Simulation summary

- Pt4Co3Mo [#139]: r²SCAN-L density of states within about 0.2 eV of the Fermi level 0.941 states/eV per atom, spin polarisation near the Fermi level -28.80 %, largest spin moment on one atom 2.045 μB
- AuHf3N [#221]: r²SCAN density of states within about 0.2 eV of the Fermi level 0.491 states/eV per atom